With MS-PBEl, we obtain for HgSn3Te3Se (space group Amm2) (cell parameters taken from PbSn3Te3Se) a density of electronic states g(E) within roughly 0.2 eV on either side of the Fermi level of 0.120 states/eV per atom.
With r2SCAN+SOC, we obtain for LaPtSi (space group I41md) (biaxially strained by -1% in the (001) plane) a density of electronic states g(E) within roughly 0.2 eV on either side of the Fermi level of 0.567 states/eV per atom, a ΔE vs. the undeformed cell of 2.236 meV/atom and an avg. in-plane stress (+ = tension) of -1.642 GPa.
With PBEsol, we obtain for HfIr (space group P4/mmm) a density of electronic states g(E) within roughly 0.2 eV on either side of the Fermi level of 0.748 states/eV per atom and a Fermi velocity averaged over the Fermi surface of 5.162 10⁵ m/s.
Calculations on TiNbZn4 (space group F-43m) with LDA yield a density of electronic states g(E) within roughly 0.2 eV on either side of the Fermi level of 1.131 states/eV per atom.